Computed values

[HSE] Ga3O3N [R-3m], window: 50 130: ΣI_IR/V (50–130 cm⁻¹, HSE06) = 0.00 km/mol per Å³, highest Γ-point phonon frequency without LO–TO splitting (HSE06) = 796 cm^-1